Calculated properties

Calculations on atomic Br adlayer on Hf/N-terminated HfN(100) (simulation cell of 1.03 nm² in the surface plane) with rev-vdW-DF2 (remark: the program warned about an electronic state) yield a work function (4.9 per nm²) of 5.43 eV, a mean Bader charge per adsorbate (4.9 per nm²) of -0.58 e, a work function (5.8 per nm²) of 5.39 eV, a mean Bader charge per adsorbate (5.8 per nm²) of -0.57 e, a work function (7.8 per nm²) of 5.41 eV and a mean Bader charge per adsorbate (7.8 per nm²) of -0.55 e. With r²SCAN + harmonic transition-state theory, we obtain for hydrogen interstitial migration in titanium trialuminide (TiAl₃) (space group I4/mmm) (tunneling neglected, fastest direction, which lies in the (001) plane, at 1 bar H₂, assuming a dilute solution and no compound formation) (remark: not checked against measurements) a log10 of the permeability in atoms/(m s) (100 °C) of 11.1, a log10 of the permeability in atoms/(m s) (400 °C) of 14.8 and a log10 of the permeability in atoms/(m s) (800 °C) of 16.4. With r²SCAN+rVV10//rev-vdW-DF2, we obtain for Al–F scission (Al(CH₃CH(CH₂)CH₃)F₂* → Al(CH₃CH(CH₂)CH₃)F* + F*) on the Al termination of γ-TiAl(110) (remark: the same calculation in rev-vdW-DF2 missed its lab check; the slab's lower magnetic state isn't used) an activation barrier from the adsorbed reactant of 0.73 eV and an energy of the transition state relative to the gas-phase reactant of -1.57 eV. Calculations on Si on Te's site in alpha-GeTe (space group R3m) (with the pure elements as reservoirs) with HSE06 (remark: not checked against measurements) yield a formation energy with Fermi level in mid gap of 1.09 eV, a most stable charge with Fermi level in mid gap of -2 e and a formation energy with Fermi level at valence band top (charge -2) of 1.82 eV. With PBEsol (partly with r²SCAN force constants) + T-matrix and Boltzmann transport, we obtain for a substitutional platinum impurity at the gallium site (Pt_Ga) in monoclinic gallium oxide (direction-averaged, octahedral Ga position, defect charge +1, N_defect = 1 x 10^20 cm^-3, carrier scattering of phonons omitted) (remark: the same calculation in r2SCAN missed its lab check on dopants that give free carriers; the defect's scattering is probably a little low) a lattice thermal conductivity at 200 K of 23.7 W/(m K), a lattice thermal conductivity at 400 K of 11.2 W/(m K) and a lattice thermal conductivity at 600 K of 7.44 W/(m K). Calculations on the gas-phase reaction Cd(OiPr)2 → Cd(OH)(OiPr) + propene with transition-state theory on ωB97M-V//PBE0-D3(BJ) (remark: not checked against measurements) yield a log10 of the high-pressure rate constant in s⁻¹ (200 °C) of -13.8, a log10 of the high-pressure rate constant in s⁻¹ (300 °C) of -8.9 and a log10 of the high-pressure rate constant in s⁻¹ (400 °C) of -5.4. Calculations on the unimolecular decomposition of MoF₂(NH₂)(g) to MoF(NH₂)(g) and F(g) with PBE0-D3(BJ)//ωB97X-D3(BJ) (remark: not checked against measurements) yield a bond dissociation energy at 0 K of 5.39 eV. With r²SCAN+rVV10 + transition-state theory with a kT/h prefactor, we obtain for an N dangling bond (backed by two Si) near the interface of Si₃N₄ on the polar faces of Al₀.₂₅Ga₀.₇₅N (3.3 Å into the amorphous Si3N4 from interface 1, the metal face, (0001), of Al0.25Ga0.75N against Si3N4, total charge 0, reaction: N-H + H′2 → N-H′ + HH′) (remark: one path at one site in one model; not checked against measurements) a log10 of the zero-point-corrected forward rate per second (at 125 °C) of -10.2, a log10 of the zero-point-corrected forward rate per second (at 400 °C) of -0.5, a log10 of the zero-point-corrected reverse rate per second (at 125 °C) of -10.2 and a log10 of the zero-point-corrected reverse rate per second (at 400 °C) of -0.5.